titanium at the symmetric [1-10] tilt boundary Σ3 (112) of fcc aluminum, substitutional solute on the Al site, 2.56 atoms nm⁻² / r2SCAN (remark: the solute changed the boundary's structure) / shortest titanium-aluminum distance: 2.75 Å / expansion normal to the boundary relative to the clean boundary: -0.17 Å